First-principles data

Task: estimate the rev-vdW-DF2 result for the PF/Rh(111) adsorption system.
Answer: minimum adsorbate–surface P–Rh distance 2.20 Å and length of the F–P bond in the adsorbed state 1.59 Å